{"compound": "an interstitial O2 molecule in amorphous InGaZnO4 of low density (5.53 g/cm³)", "system": "mean over sites beside voids", "method": "HSE06 (relaxed in HSE06)", "remark": "a learned potential made the glass; not checked against measurements; it may sooner change its charge at most sites; a lower hop is often missed; one hop doesn't show how mobile it is", "E_mig of the lowest-barrier single jump of O2 at q = 0 [eV]": 1.61}
{"compound": "hafnium(III) nitride", "space_group": "Fm-3m", "system": "V_Hf–C complex, C adjacent to 1 N, with N of the host shifted off the regular lattice sites", "method": "PBEsol on rescaled r²SCAN geometries", "remark": "not checked against measurements", "vacancy trapping energy of interstitial carbon neglecting zero-point energy (positive when trapping is favorable) [eV]": 0.88, "zero-point-corrected vacancy binding energy E_bind of interstitial C (ZPE from r2SCAN, positive when binding is favorable) [eV]": 0.84}
{"compound": "amorphous In-Ga mixed oxide with a molar In-to-Ga ratio of 1:2", "system": "Ga atom (neighbours O at 1.82, 1.84, 1.85 and 1.87 Å; nearest metal Ga at 3.01 Å; 2.05 Å from the defect) at an O vacancy (charge +2; the missing O was bonded to 1 In and 2 Ga; nearest metals Ga at 2.0 Å, Ga at 2.1 Å, In at 2.2 Å, Ga at 3.3 Å and Ga at 3.5 Å)", "method": "LAK ΔSCF on r²SCAN geometries", "remark": "not checked against measurements; a learned potential made the glass; without the cell's charged background, about 0.2 eV higher per unit of positive charge", "EB(Ga 2p) − ⟨EB(Ga 2p, defect-free film)⟩ [eV]": 0.47}
{"compound": "O-vacancy defect near the interface of an amorphous ZrO2 film on amorphous Al2O3", "system": "1.9 Å into the amorphous Al2O3 from interface 1, total charge +2, reaction: H in the O vacancy + H on a nearby anion → the vacancy + H2", "method": "HISS + transition-state theory with a kT/h prefactor", "remark": "one path at one site in one model; an end point may not be fully relaxed; the reactants have a lower arrangement; not checked against measurements", "common logarithm of the forward rate coefficient in s⁻¹, with zero-point correction, at 125 °C": 10.0, "common logarithm of the forward rate coefficient in s⁻¹, with zero-point correction, at 400 °C": 11.4}
{"compound": "an SnS-type monolayer of Sn2STe (Sn and S above, Sn and Te below)", "system": "in a form that is relaxed from a start with the two planes slid opposite ways, and the metals close together between the chalcogens, on the polar form's lattice", "method": "r²SCAN+rVV10", "remark": "not checked against measurements; the gap closes away from the polar form, so it's sensitive to the k-mesh", "energy measured from that of the polar phase [meV per 4-atom cell]": 40.48}
{"compound": "InAl3P4", "space_group": "P-43m", "system": "substitutional Pt on the Al site, chemically ordered alloy", "method": "DD-RSH-CAM", "shortest Pt–P bond length, q = +1 [Å]": 2.34, "displacement of Pt from the lattice site in charge state +1 [Å]": 0.06, "shortest Pt–P bond length, q = 0 [Å]": 2.34, "displacement of Pt from the lattice site in charge state 0 [Å]": 0.12, "shortest Pt–P bond length, q = -1 [Å]": 2.35, "displacement of Pt from the lattice site in charge state -1 [Å]": 0.01}
{"compound": "the gas-phase reaction Zn(C2H5)2 → Zn(CH3CH) + C2H6", "method": "r²SCAN+rVV10//PBE0-D3(BJ)", "remark": "not checked against measurements", "298 K enthalpy of reaction [kJ mol⁻¹]": 232.1}
{"compound": "GaN (hexagonal, P63mc) with 6.25% As occupancy on the N site (2.7×10²¹ cm⁻³)", "system": "neutral dopants arranged periodically, fixed undoped r2SCAN cell, without spin-orbit interaction", "method": "r²SCAN", "remark": "not checked against measurements; the valence band edge is ill-defined", "shift caused by doping in the lowest of the levels split from the top of the valence band [eV]": -0.229, "spectral weight carried by the lowest component of the split valence band maximum [%]": 61, "energy of the second-lowest VBM-derived level in the doped crystal relative to the undoped VBM [eV]": 1.185, "share of the valence-band-edge spectral weight in the second-lowest split level [%]": 29}
{"compound": "8-formula-unit perovskite CaTiO3 cell containing 1 Zn and 2 Nb in place of Ti atoms", "system": "lowest-energy configuration found, zero stress, space group P1", "method": "r²SCAN+rVV10", "remark": "not checked against measurements", "calculated energy gap [eV]": 2.00}
{"compound": "bare β-Si3N4(0001)", "system": "C atom (bonded to 2 H and 2 C; C-C 1.49 to 1.53 Å) of intact adsorbed Ru(EtCp)2, coverage 0.67 per nm²", "method": "r²SCAN ΔSCF on r²SCAN+rVV10 geometries", "remark": "not checked against measurements; the surface is metastable, as it has a lower form; partly dissociated, with a bond stretched by over 18%", "core-level C 1s binding-energy shift (relative to C bonded to 2 H and 2 C in gaseous Ru(EtCp)2) [eV]": 0.33, "initial-state part of the C 1s shift (relative to C bonded to 2 H and 2 C in gaseous Ru(EtCp)2) [eV]": 1.42, "final-state (screening) part of the C 1s shift (relative to C bonded to 2 H and 2 C in gaseous Ru(EtCp)2) [eV]": -1.09}
{"compound": "LiF(100)", "system": "ligand transfer F* + AlF(CH3)2 → CH3* + AlF2(CH3), which hands CH3 to a top Li atom (originally bonded to 5 F), periodic surface cell, 1.18 nm² in area", "method": "r²SCAN+rVV10", "bond distance of the new C–Li bond in the final state [Å]": 2.34}
{"compound": "copper dialuminide", "space_group": "I4/mcm", "system": "self-supporting film (orientation (101), thickness 1.12 nm), conduction along [1-1-1] at 300 K, slab of 18 atomic layers cleaved to leave Al 0.34 Å above the underlying Cu plane on each face, ordered array of 4.3 Cl adatoms per nm² on the upper face", "method": "r²SCAN", "remark": "not checked against measurements", "width-normalised Sharvin conductance GSh/W [G₀/nm]": 6.28, "G_ballistic/A [×10¹⁵ S/m²]": 0.433, "ballistic conductance per unit area relative to bulk": 0.454, "conductivity relative to bulk at the same constant relaxation time": 0.293}